Computed values

1. Cs3Ag3P2 (Cmcm): HSE06 hybrid DFT calculated bandgap energy 1.69 eV
2. Cs2HgSnTe4 (I-42m): r2SCAN+rVV10 calculated bandgap energy 0.89 eV
3. Ba3HfNb2O9 (P-3m1): r2SCAN meta-GGA calculated bandgap energy 0.00 eV
4. Na2SiN2 (I-42d): HSE06 hybrid DFT calculated bandgap energy 3.45 eV